Computed values

## a free-standing (001) film of 6 cation layers cut from monoclinic (P21/c) HfO2, 2×1 cell, bare, doped with 1 Ta for Hf and 1 N for O per 53 Å² cell, dopants in the outermost cation layer
one-shot HSE06 on r2SCAN+rVV10 orbitals and geometries results
remark: the same calculation in r2SCAN+rVV10 missed its lab check
segregation energy relative to the film centre, negative if favourable: -0.670 eV per Ta